{"compound": "Hf(C6H5O7)(OH)3²⁻ ion in water solution", "system": "octahedral, singlet, ligand bound by 1 alcohol OH and 2 carboxyl O, protonated at coordinated alcohol O; ligand, in any protonation state: citrate", "method": "ωB97M-V/SMD//B3LYP-D4 with 12 explicit outer waters", "summed IAO partial charge of the outer waters [e]": -0.63}
{"compound": "Cu(CN)(H2O)4⁺ (aq)", "system": "square pyramidal, doublet, ligand bound by 1 C; ligand, in any protonation state: cyanide", "method": "ωB97M-V/SMD//B3LYP-D4 with 12 explicit outer waters", "summed IAO partial charge of the outer waters [e]": 0.47}
{"compound": "[Sn(H2O)5]²⁺(aq)", "system": "roughly square pyramidal, singlet", "method": "ωB97M-V/SMD//B3LYP-D4 with 12 explicit outer waters", "summed IAO partial charge of the outer waters [e]": 0.56}
{"compound": "monoanion [RuF4(OH)(H2O)]⁻ in water solution", "system": "geometry: octahedral, multiplicity: 3", "method": "ωB97M-V/SMD//B3LYP-D4 with 12 explicit outer waters", "summed IAO partial charge of the outer waters [e]": -0.09}
{"compound": "aqueous [Ti(C6H8N3O2)(OH)3]", "system": "octahedral, singlet, ligand bound by 1 amine N, 1 carboxyl O and 1 ring N, protonated at ring N; ligand, in any protonation state: L-histidinate", "method": "ωB97M-V/SMD//B3LYP-D4 with 12 explicit outer waters", "summed IAO partial charge of the outer waters [e]": -0.19}
{"compound": "aqueous [GeCl3(OH)]", "system": "tetrahedral, singlet", "method": "ωB97M-V/SMD//B3LYP-D4 with 12 explicit outer waters", "remark": "a structure keeps a stray imaginary mode", "summed IAO partial charge of the outer waters [e]": 0.05}
{"compound": "Zn(C2H7O7P2)(H2O)4⁺ (aq)", "system": "octahedral, singlet, ligand bound by 2 phosphoryl O, protonated at alcohol O and phosphoryl O ×3; ligand, in any protonation state: 1-hydroxyethane-1,1-diphosphonate", "method": "ωB97M-V/SMD//B3LYP-D4 with 12 explicit outer waters", "summed IAO partial charge of the outer waters [e]": 0.47}
{"compound": "[Zn(C3H4N2)(H2O)5]²⁺(aq)", "system": "octahedral, singlet, ligand bound by 1 ring N, protonated at ring N; ligand, in any protonation state: pyrazole", "method": "ωB97M-V/SMD//B3LYP-D4 with 12 explicit outer waters", "summed IAO partial charge of the outer waters [e]": 0.53}
{"compound": "[Hf(H3SiO4)2(OH)2(H2O)2] in aqueous solution", "system": "octahedral, singlet, ligand bound by 2 O, protonated at O ×6; ligand, in any protonation state: silicate", "method": "ωB97M-V/SMD//B3LYP-D4 with 12 explicit outer waters", "summed IAO partial charge of the outer waters [e]": 0.26}
{"compound": "aqueous [Ru(SO4)(OH)(H2O)4]", "system": "octahedral, doublet, ligand bound by 1 sulfuryl O; ligand, in any protonation state: sulfate", "method": "ωB97M-V/SMD//B3LYP-D4 with 12 explicit outer waters", "summed IAO partial charge of the outer waters [e]": 0.20}
{"compound": "Fe(SO3)(H2O)5⁺ (aq)", "system": "octahedral, sextet, ligand bound by 1 O; ligand, in any protonation state: sulfite", "method": "ωB97M-V/SMD//B3LYP-D4 with 12 explicit outer waters", "summed IAO partial charge of the outer waters [e]": 0.48}
{"compound": "aqueous [In(C3H7NO2)(OH)(H2O)4]²⁺", "system": "octahedral, singlet, ligand bound by 1 carboxyl O, protonated at amine N; ligand, in any protonation state: β-alaninate", "method": "ωB97M-V/SMD//B3LYP-D4 with 12 explicit outer waters", "summed IAO partial charge of the outer waters [e]": 0.43}
{"compound": "[Fe(C4H5NO2)(OH)(H2O)4]²⁺(aq)", "system": "octahedral, sextet, ligand bound by 1 carbonyl O, protonated at amide N; ligand, in any protonation state: succinimidate", "method": "ωB97M-V/SMD//B3LYP-D4 with 12 explicit outer waters", "summed IAO partial charge of the outer waters [e]": 0.58}
{"compound": "[Ru(CN)(H2O)5]²⁺(aq)", "system": "octahedral, doublet, ligand bound by 1 C; ligand, in any protonation state: cyanide", "method": "ωB97M-V/SMD//B3LYP-D4 with 12 explicit outer waters", "summed IAO partial charge of the outer waters [e]": 0.84}
{"compound": "aqueous [Cu(NH2OH)(H2O)5]²⁺", "system": "octahedral, doublet, ligand bound by 1 amine N, protonated at O on N; ligand, in any protonation state: hydroxylamine", "method": "ωB97M-V/SMD//B3LYP-D4 with 12 explicit outer waters", "summed IAO partial charge of the outer waters [e]": 0.53}
{"compound": "aqueous [La(HO2)3(H2O)3]", "system": "roughly tricapped trigonal prismatic, singlet, ligand bound by 3 O and 3 OH, protonated at coordinated O ×3; ligand, in any protonation state: peroxide", "method": "ωB97M-V/SMD//B3LYP-D4 with 12 explicit outer waters", "summed IAO partial charge of the outer waters [e]": -0.05}
{"compound": "monoanion [ZrCl2(OH)3(H2O)]⁻ in water solution", "system": "singlet state, octahedral geometry", "method": "ωB97M-V/SMD//B3LYP-D4 with 12 explicit outer waters", "summed IAO partial charge of the outer waters [e]": -0.21}
{"compound": "[TaF5(H2O)2] in aqueous solution", "system": "capped octahedral, singlet", "method": "ωB97M-V/SMD//B3LYP-D4 with 12 explicit outer waters", "summed IAO partial charge of the outer waters [e]": 0.33}
{"compound": "[Zr(H2NSO3)(OH)3(H2O)3] in aqueous solution", "system": "capped octahedral, singlet, ligand bound by 1 sulfuryl O; ligand, in any protonation state: sulfamate", "method": "ωB97M-V/SMD//B3LYP-D4 with 12 explicit outer waters", "summed IAO partial charge of the outer waters [e]": 0.04}
{"compound": "Ga(C2H4NO2)2(H2O)2⁺ (aq)", "system": "octahedral, singlet, ligand bound by 2 amine N and 2 carboxyl O; ligand, in any protonation state: glycinate", "method": "ωB97M-V/SMD//B3LYP-D4 with 12 explicit outer waters", "summed IAO partial charge of the outer waters [e]": 0.27}
{"compound": "[FeF2(H2O)4] in aqueous solution", "system": "octahedral environment, total spin 2", "method": "ωB97M-V/SMD//B3LYP-D4 with 12 explicit outer waters", "summed IAO partial charge of the outer waters [e]": 0.08}
{"compound": "aqueous [CrO2F3(OH)]²⁻", "system": "octahedral, singlet", "method": "ωB97M-V/SMD//B3LYP-D4 with 12 explicit outer waters", "summed IAO partial charge of the outer waters [e]": -0.32}
{"compound": "[Pb(H2O)5]²⁺(aq)", "system": "square pyramidal, singlet", "method": "ωB97M-V/SMD//B3LYP-D4 with 12 explicit outer waters", "summed IAO partial charge of the outer waters [e]": 0.47}
{"compound": "aqueous [HfCl(H2O)7]³⁺", "system": "dodecahedral, singlet", "method": "ωB97M-V/SMD//B3LYP-D4 with 12 explicit outer waters", "summed IAO partial charge of the outer waters [e]": 0.91}
{"compound": "AsO2(HO2)2(OH)²⁻ ion in water solution", "system": "trigonal bipyramidal, singlet, ligand bound by 2 O, protonated at O ×2; ligand, in any protonation state: peroxide", "method": "ωB97M-V/SMD//B3LYP-D4 with 12 explicit outer waters", "remark": "a structure keeps a stray imaginary mode", "summed IAO partial charge of the outer waters [e]": -0.51}
{"compound": "aqueous [Cu(C2H5O7P2)(H2O)4]⁻", "system": "square pyramidal, doublet, ligand bound by 1 phosphoryl O, protonated at alcohol O and phosphoryl O; ligand, in any protonation state: 1-hydroxyethane-1,1-diphosphonate", "method": "ωB97M-V/SMD//B3LYP-D4 with 12 explicit outer waters", "summed IAO partial charge of the outer waters [e]": -0.18}
{"compound": "aqueous [In(C2H8N2)(H2O)4]³⁺", "system": "octahedral, singlet, ligand bound by 2 amine N; ligand, in any protonation state: ethylenediamine", "method": "ωB97M-V/SMD//B3LYP-D4 with 12 explicit outer waters", "summed IAO partial charge of the outer waters [e]": 0.71}
{"compound": "aqueous [Sn(HO2)2(OH)4]²⁻", "system": "octahedral, singlet, ligand bound by 2 O, protonated at O ×2; ligand, in any protonation state: peroxide", "method": "ωB97M-V/SMD//B3LYP-D4 with 12 explicit outer waters", "summed IAO partial charge of the outer waters [e]": -0.56}
{"compound": "[Zn(N2H4)(H2O)5]²⁺(aq)", "system": "octahedral, singlet, ligand bound by 1 amine N; ligand, in any protonation state: hydrazine", "method": "ωB97M-V/SMD//B3LYP-D4 with 12 explicit outer waters", "summed IAO partial charge of the outer waters [e]": 0.46}
{"compound": "[Hf(C2H5NO2)(OH)4(H2O)] in aqueous solution", "system": "octahedral, singlet, ligand bound by 1 carboxyl O, protonated at amine N; ligand, in any protonation state: glycinate", "method": "ωB97M-V/SMD//B3LYP-D4 with 12 explicit outer waters", "summed IAO partial charge of the outer waters [e]": -0.13}
{"compound": "monoanion [CeF4(H2O)4]⁻ in water solution", "system": "dodecahedral, doublet", "method": "ωB97M-V/SMD//B3LYP-D4 with 12 explicit outer waters", "summed IAO partial charge of the outer waters [e]": -0.28}
{"compound": "aqueous [VO3Cl]²⁻", "system": "tetrahedral, singlet", "method": "ωB97M-V/SMD//B3LYP-D4 with 12 explicit outer waters", "summed IAO partial charge of the outer waters [e]": -0.46}